Simulation summary

* Au deposited at 350 K and 0.01 ML/s on Pd(100) under +2% strain: VASP (PBE) energy barrier for adatom migration on a terrace 0.644 eV, base-10 logarithm of the areal density of islands in cm⁻² 12.39, exposed seed fraction at a nominal coverage of 1 ML 1.56 %, proportion of atoms substituted into the seed layer by exchange 2.00 %
* Rh on Rh(100), at 700 K and 10 ML/s: DFT-PBE energy barrier for adatom migration on a terrace 0.912 eV, step-down diffusion barrier 1.21 eV